Q: What does r2SCAN meta-GGA give for hexagonal ErPdIn (space group P-62m, no. 189)?
A: The electron occupation of the 5p subshell per indium atom is 2.3 and the mean energy of the filled indium 5p states measured from the Fermi level is -2.45 eV.

Task: estimate the r2SCAN meta-GGA result for tetragonal Lu2OsPd (space group P4/mmm, no. 123).
Answer: electron occupation of the 5d subshell per lutetium atom 2.2, mean energy of the filled lutetium 5d states measured from the Fermi level -2.57 eV, electron occupation of the 4f subshell per lutetium atom 14, mean energy of the filled lutetium 4f states measured from the Fermi level -4.28 eV, electron occupation of the 5d subshell per osmium atom 7.1 and mean energy of the filled osmium 5d states measured from the Fermi level -1.99 eV